Simulation summary

## cubic Pu₄Ru₇Ge₆ (plutonium ruthenium germanide) (#229)
r2SCAN meta-GGA results
magnetic moment: 1.0 μB/atom